{"formula": "Cr1 Rb3 S4", "sg": "I4̄3m", "xc": "GGA-PBEsol", "volumetric mass density [g/cm³]": 3.028, "mean distance to the closest neighbouring atom [Å]": 2.524, "lattice parameter along the a axis [Å]": 7.824, "d_avg (S site to first-shell neighbours) [Å]": 2.120}
{"formula": "In1 Pd9 Sn2", "sg": "P4/mmm", "xc": "GGA-PBEsol", "volumetric mass density [g/cm³]": 11.54, "mean distance to the closest neighbouring atom [Å]": 2.798, "lattice parameter along the a axis [Å]": 3.974, "cell parameter along the c axis [Å]": 11.93, "⟨dNN⟩ (Pd site, 12-fold coordination) [Å]": 2.811}
{"formula": "Ag1 La2 Rh3", "sg": "R3̄m", "xc": "r²SCAN", "volumetric mass density [g/cm³]": 9.882, "mean distance to the closest neighbouring atom [Å]": 2.856, "lattice parameter along the a axis [Å]": 5.564, "cell parameter along the c axis [Å]": 13.06, "⟨dNN⟩ (Ag site, 6-fold coordination) [Å]": 2.705}
{"formula": "Ba1 O5 Sr1 Y2", "sg": "P1̄", "case": "ordered P1̄ structure with 0% unlike-atom pairs", "xc": "HSE", "volumetric mass density [g/cm³]": 5.369, "mean distance to the closest neighbouring atom [Å]": 2.318, "lattice parameter along the a axis [Å]": 6.456, "cell parameter along the b axis [Å]": 6.511, "cell parameter along the c axis [Å]": 8.190}
{"formula": "As5 Cu4 Y2", "sg": "I4/mmm", "xc": "r²SCAN", "volumetric mass density [g/cm³]": 6.855, "mean distance to the closest neighbouring atom [Å]": 2.604, "lattice parameter along the a axis [Å]": 3.932, "cell parameter along the c axis [Å]": 25.27, "d_avg (As site to first-shell neighbours) [Å]": 2.681}
{"formula": "F1 H6 P1 Si1", "sg": "R3m", "xc": "HSE06+D3", "volumetric mass density [g/cm³]": 1.086, "mean distance to the closest neighbouring atom [Å]": 1.482, "lattice parameter along the a axis [Å]": 5.114, "cell parameter along the c axis [Å]": 17.03, "⟨dNN⟩ (P site, 3-fold coordination) [Å]": 1.457}
{"formula": "TiSe2", "sg": "P63/mmc", "xc": "r²SCAN+rVV10", "volumetric mass density [g/cm³]": 5.107, "mean distance to the closest neighbouring atom [Å]": 2.572, "lattice parameter along the a axis [Å]": 3.494, "cell parameter along the c axis [Å]": 12.66, "shortest distance between titanium and a neighbouring atom [Å]": 2.572, "measured": "TiSe2 (hexagonal, P-3m1): density 5.26 g/cm³"}
{"formula": "Cu1 Ga2 Te4", "sg": "Aem2", "xc": "r²SCAN", "volumetric mass density [g/cm³]": 5.760, "mean distance to the closest neighbouring atom [Å]": 2.588, "lattice parameter along the a axis [Å]": 8.396, "cell parameter along the b axis [Å]": 8.297, "cell parameter along the c axis [Å]": 11.81}
{"formula": "Ta6PdGa", "sg": "Pm-3", "xc": "r²SCAN", "volumetric mass density [g/cm³]": 15.17, "mean distance to the closest neighbouring atom [Å]": 2.652, "lattice parameter along the a axis [Å]": 5.169, "⟨dNN⟩ (Ta site, 14-fold coordination) [Å]": 3.004}
{"formula": "Hf3ZrSe8", "sg": "Pmmm", "xc": "r²SCAN", "volumetric mass density [g/cm³]": 7.482, "mean distance to the closest neighbouring atom [Å]": 2.786, "lattice parameter along the a axis [Å]": 4.808, "cell parameter along the b axis [Å]": 6.560, "cell parameter along the c axis [Å]": 8.855, "⟨dNN⟩ (Se site, 4-fold coordination) [Å]": 2.834}
{"formula": "stannite-type Cu₂ZnSiS₄", "xc": "r²SCAN", "volumetric mass density [g/cm³]": 4.050, "mean distance to the closest neighbouring atom [Å]": 2.208, "lattice parameter along the a axis [Å]": 5.223, "cell parameter along the c axis [Å]": 10.49, "⟨dNN⟩ (Zn site, 4-fold coordination) [Å]": 2.354, "measured": "Cu2ZnSiS4 (orthorhombic wurtz-stannite, Pmn21): density 3.97 g/cm³ (calculated from X-ray cell)"}
{"formula": "C₁₀H₈Br₂I₂Sb₂Pt", "sg": "P1̄", "xc": "r²SCAN+D3(BJ)", "volumetric mass density [g/cm³]": 4.131, "mean distance to the closest neighbouring atom [Å]": 1.440, "lattice parameter along the a axis [Å]": 4.038, "cell parameter along the b axis [Å]": 8.514, "cell parameter along the c axis [Å]": 11.75, "d_avg (I site to first-shell neighbours) [Å]": 2.664}